[DFT-r2SCAN] Ti3VC3N (Pm-3m): formation energy = -1.13 eV per atom
[DFT-r2SCAN] tetragonal MnFeSn4 (P4/m, #83): total magnetic moment per atom = 0.00 μB/atom
[r2SCAN+U] triclinic CoGa3O6 (P-1, #2): largest local moment = 2.84 Bohr magnetons, saturation magnetisation μ_0M_s = 0.00 T, energy by which FM order is favored over the best competing order = -19 meV per magnetic atom
[DFT-r2SCAN] TcAl4 (Cm): crystal density = 4.52 g/cm^3, energy above the convex hull of competing phases = -10 meV/atom, atomisation energy per atom = 4.53 eV per atom, Fermi-level density of states = 0.36 per eV per atom [expt.: TcAl4 (phase not stated): density = 4.723 g/cm³ (X-ray)]
[DFT-r2SCAN] monoclinic RbBaBO3 (C2/m, #12): formation energy = -2.62 eV per atom
[r2SCAN+rVV10] orthorhombic KEuCl3 (Cmcm, #63): atomic volume = 28.3 Å³/atom
[DFT-HSE06] tetragonal LiAlSiO4 (I-4, #82): computed energy band gap = 7.28 eV
[DFT-r2SCAN] K3Cr2AgAs4 (C2/m): formation energy = -0.34 eV per atom